Calculated properties

A neutral V_Sc center in cubic Laves phase Co2Sc (simulation box of 24 atoms) was studied in PBEsol+DMFT, where its maximum PM-phase persistent d-shell moment equals 0.509 μ_B and its largest equal-time local magnetic moment of any d shell equals 1.523 μ_B.
The (110) surface of Ti8Ir2Ga in C2/m (4.1 Å film) was studied in PBEsol+DMFT, where its maximum PM-phase persistent d-shell moment equals 0.304 μ_B, its largest equal-time local magnetic moment of any d shell equals 1.692 μ_B and its quasiparticle mass enhancement factor m*/mb equals 1.246.
Within PBEsol+DMFT, the AlNi8 (001) surface in #139 (3.5 Å slab) is found to have a maximum PM-phase persistent d-shell moment of 0.447 μ_B, a largest equal-time local magnetic moment of any d shell of 1.022 μ_B and a quasiparticle mass enhancement factor m*/mb of 3.084.
CO3Ti4 in #221 was studied in PBEsol+DMFT, where its maximum PM-phase persistent d-shell moment equals 0.358 μ_B, its largest equal-time local magnetic moment of any d shell equals 1.604 μ_B and its quasiparticle mass enhancement factor m*/mb equals 1.368.
AuNi in #129 was studied in PBEsol+DMFT, where its maximum PM-phase persistent d-shell moment equals 0.408 μ_B, its largest equal-time local magnetic moment of any d shell equals 1.031 μ_B and its quasiparticle mass enhancement factor m*/mb equals 2.682.
The (100) surface of Nb2Fe in I4/mcm (6.0 Å film) was studied in PBEsol+DMFT, where its maximum PM-phase persistent d-shell moment equals 1.343 μ_B, its largest equal-time local magnetic moment of any d shell equals 2.212 μ_B and its quasiparticle mass enhancement factor m*/mb equals 2.147.
Ca2Rh3Zn in R-3m was studied in PBEsol+DMFT, where its maximum PM-phase persistent d-shell moment equals 0.111 μ_B and its largest equal-time local magnetic moment of any d shell equals 1.087 μ_B.
A neutral Ag vacancy in Pd3AgZn in C2/m (30-atom cell) was studied in PBEsol+DMFT, where its maximum PM-phase persistent d-shell moment equals 0.014 μ_B and its largest equal-time local magnetic moment of any d shell equals 0.529 μ_B.
Within PBEsol+DMFT, CoIrY2Zn in #44 is found to have a maximum PM-phase persistent d-shell moment of 0.234 μ_B, a largest equal-time local magnetic moment of any d shell of 1.439 μ_B and a quasiparticle mass enhancement factor m*/mb of 1.221.
Within PBEsol+DMFT, a Ga_Co center in D019 Co3W in #194 (doped with 8.33% gallium) is found to have a maximum PM-phase persistent d-shell moment of 0.233 μ_B and a largest equal-time local magnetic moment of any d shell of 1.466 μ_B.
GeInNi in #216 was studied in PBEsol+DMFT, where its maximum PM-phase persistent d-shell moment equals 0.037 μ_B, its largest equal-time local magnetic moment of any d shell equals 0.957 μ_B and its quasiparticle mass enhancement factor m*/mb equals 1.103.
Within PBEsol+DMFT, BCo3FeY in #191 is found to have a maximum PM-phase persistent d-shell moment of 2.190 μ_B and a largest equal-time local magnetic moment of any d shell of 2.541 μ_B.
A neutral V_Rh center in CdO6PtRh2 in #65 (simulation box of 30 atoms) was studied in PBEsol+DMFT, where its maximum PM-phase persistent d-shell moment equals 0.820 μ_B and its largest equal-time local magnetic moment of any d shell equals 1.560 μ_B.
the GeMnSc (001) surface in #139 (13.4 Å slab) was studied in PBEsol+DMFT, where its maximum PM-phase persistent d-shell moment equals 1.842 μ_B and its largest equal-time local magnetic moment of any d shell equals 2.592 μ_B.
the C2HfN2Nb3 (010) surface in #8 (6.1 Å slab) was studied in PBEsol+DMFT, where its maximum PM-phase persistent d-shell moment equals 0.127 μ_B, its largest equal-time local magnetic moment of any d shell equals 1.642 μ_B and its quasiparticle mass enhancement factor m*/mb equals 1.066.
Within PBEsol+DMFT, AgCo4Hf in #216 is found to have a maximum PM-phase persistent d-shell moment of 0.632 μ_B and a largest equal-time local magnetic moment of any d shell of 1.549 μ_B.
Within PBEsol+DMFT, a Fe_Ru center in NbO6RuSr2 in #225 (substitution level 1/4) is found to have a maximum PM-phase persistent d-shell moment of 4.680 μ_B and a largest equal-time local magnetic moment of any d shell of 4.711 μ_B.
Within PBEsol+DMFT, Nb substituting for Al in Heusler TiCo2Al in Fm-3m (25% Nb) is found to have a maximum PM-phase persistent d-shell moment of 0.421 μ_B and a largest equal-time local magnetic moment of any d shell of 1.736 μ_B.
A sheet of Mo2Se6V in #8 (1L) was studied in PBEsol+DMFT, where its maximum PM-phase persistent d-shell moment equals 0.592 μ_B, its largest equal-time local magnetic moment of any d shell equals 1.885 μ_B and its quasiparticle mass enhancement factor m*/mb equals 1.520.
Within PBEsol+DMFT, a neutral Cr_Sc center in CrIn2S6Sc in #146 (simulation box of 40 atoms) is found to have a maximum PM-phase persistent d-shell moment of 3.160 μ_B and a largest equal-time local magnetic moment of any d shell of 3.359 μ_B.
Within PBEsol+DMFT, Cu2RhSe4 in #10 is found to have a maximum PM-phase persistent d-shell moment of 0.047 μ_B, a largest equal-time local magnetic moment of any d shell of 1.189 μ_B and a quasiparticle mass enhancement factor m*/mb of 1.015.
the Co4GaMn3 (100) surface in #139 (4.0 Å slab) was studied in PBEsol+DMFT, where its maximum PM-phase persistent d-shell moment equals 4.003 μ_B and its largest equal-time local magnetic moment of any d shell equals 4.075 μ_B.
Within PBEsol+DMFT, Fe2Ni3V in #123 is found to have a maximum PM-phase persistent d-shell moment of 2.096 μ_B and a largest equal-time local magnetic moment of any d shell of 2.516 μ_B.
W2CrPdN in P4/mmm was studied in PBEsol+DMFT, where its maximum PM-phase persistent d-shell moment equals 0.767 μ_B, its largest equal-time local magnetic moment of any d shell equals 2.143 μ_B and its quasiparticle mass enhancement factor m*/mb equals 1.403.
The (11-20) surface of TaMo6 in R-3 (5.9 Å film) was studied in PBEsol+DMFT, where its maximum PM-phase persistent d-shell moment equals 0.207 μ_B, its largest equal-time local magnetic moment of any d shell equals 1.835 μ_B and its quasiparticle mass enhancement factor m*/mb equals 1.141.
A Cr_Ti center in MgAgAs-type GePtTi (substitution level 1/8) was studied in PBEsol+DMFT, where its maximum PM-phase persistent d-shell moment equals 2.896 μ_B and its largest equal-time local magnetic moment of any d shell equals 3.284 μ_B.
Within PBEsol+DMFT, a Sn_Ge center in FeGeY in #139 (substitution level 1/10) is found to have a maximum PM-phase persistent d-shell moment of 0.469 μ_B and a largest equal-time local magnetic moment of any d shell of 1.815 μ_B.
Within PBEsol+DMFT, CoIn2Te4 in C2 is found to have a maximum PM-phase persistent d-shell moment of 1.766 μ_B and a largest equal-time local magnetic moment of any d shell of 1.964 μ_B.
Within PBEsol+DMFT, ordered Mo0.5W0.5IrRh3Ni3 in #121 is found to have a maximum PM-phase persistent d-shell moment of 0.195 μ_B, a largest equal-time local magnetic moment of any d shell of 1.798 μ_B and a quasiparticle mass enhancement factor m*/mb of 1.331.
A neutral V_Na center (site 2 of 2) in CrNa2ScSe4 in #10 (simulation box of 32 atoms) was studied in PBEsol+DMFT, where its maximum PM-phase persistent d-shell moment equals 3.257 μ_B and its largest equal-time local magnetic moment of any d shell equals 3.462 μ_B.
A Ni_Ta center (site 1 of 2) in 4Hb-S2Ta in #194 (doped with 8.33% nickel) was studied in PBEsol+DMFT, where its maximum PM-phase persistent d-shell moment equals 0.980 μ_B and its largest equal-time local magnetic moment of any d shell equals 1.289 μ_B.
AsCr3 in #223 was studied in PBEsol+DMFT, where its maximum PM-phase persistent d-shell moment equals 0.223 μ_B and its largest equal-time local magnetic moment of any d shell equals 1.972 μ_B.